Simulation summary

According to PET-OMAD-S (machine-learned potential), Ta$_{2}$NbAsN$_{2}$ (Amm2, orthorhombic) has a volume of 12.8 A^3/atom.
At the r2SCAN+SOC level, Y$_{3}$PdAl$_{3}$Ge$_{2}$ (P$\bar{6}$2m, hexagonal) shows a volume of 19.8 A^3/atom.
According to DFT-PBEsol, ScPd2Cu (I4/mmm) has a N(E) within ~0.2 eV of E$_{F}$ of 0.318 states/eV per atom, a ⟨v$_{F}$⟩ of 6.363 10⁵ m/s, a shear modulus (VRH average) of 58.38 GPa, a Young's modulus E in the Hill approximation of 155.4 GPa, an elastic stiffness constant C$_{11}$ of 207.1 GPa and an elastic stiffness constant C$_{12}$ of 119.7 GPa.
At the DFT (r2SCAN) level, ordered Mg$_{0.6}$Cd$_{0.4}$O (I4/mmm, tetragonal) shows a mass density of 5.652 g/cm³, an average nearest-neighbor distance ⟨d$_{NN}$⟩ of 2.101 angstrom, a lattice parameter a of 3.161 angstrom, a lattice constant c of 22.21 angstrom and a mean distance d$_{avg}$ of the 6 nearest atoms from the Cd site of 2.305 angstrom.
At the hybrid DFT (HSE06) level, ordered Cs$_{2}$Te$_{0.5}$Se$_{0.5}$S$_{2}$ (Cm, monoclinic) shows a lattice parameter a of 11.30 angstrom, a b-axis length of 7.936 angstrom, a lattice constant c of 8.346 angstrom, a mass density of 3.844 g/cm³, an average nearest-neighbor distance ⟨d$_{NN}$⟩ of 2.806 angstrom and a ∠(a, c) of the conventional cell of 91.11 degrees.
According to DFT (r2SCAN), Co$_{2}$PbGe$_{2}$ (P$\bar{3}$m1, trigonal) has a mass density of 9.707 g/cm³, an average nearest-neighbor distance ⟨d$_{NN}$⟩ of 2.372 angstrom, a lattice parameter a of 4.482 angstrom, a lattice constant c of 4.626 angstrom and a mean distance d$_{avg}$ of the 6 nearest atoms from the Pb site of 2.667 angstrom.
According to PET-MAD-S 1.6 (machine-learned potential), ordered Zn$_{1.5}$Cd$_{0.5}$GaPN$_{4}$ (P1, triclinic) has a shear modulus (VRH average) of 93.57 GPa, a Young's modulus E in the Hill approximation of 239.5 GPa, a VRH Poisson's ratio of 0.280, a polycrystalline longitudinal elastic wave velocity v$_{l}$ of 7.236 km s⁻¹, a v$_{t}$ (polycrystal) of 4.002 km s⁻¹ and a Debye temperature derived from elastic moduli of 596.0 K.
At the DFT-PBEsol level, CaRhAg (Imma, orthorhombic) shows a polycrystalline longitudinal elastic wave velocity v$_{l}$ of 4.633 km s⁻¹, a v$_{t}$ (polycrystal) of 2.390 km s⁻¹ and a Debye temperature derived from elastic moduli of 299.3 K.